4-atom Ti cluster on α-cristobalite SiO<sub>2</sub>(101) at 4.9 F nm⁻² by r2SCAN+rVV10 (remark: this method missed its lab check; reactions weren't searched for, so a lower one may exist) → energy of a form that breaks surface bonds, relative to the lowest intact form -2.20 eV
gaseous ZnEt(SH), name: ethyl(sulfanyl)zinc by binary-encounter-Bethe (BEB) theory on Hartree-Fock orbitals with an ωB97M-V threshold (remark: not checked against measurements) → total electron-impact ionization cross section at 70 eV 12.4 Å², total electron-impact ionization cross section at 100 eV 12.0 Å², total electron-impact ionization cross section at 200 eV 9.55 Å², total electron-impact ionization cross section at 500 eV 5.79 Å², total electron-impact ionization cross section at 1000 eV 3.60 Å²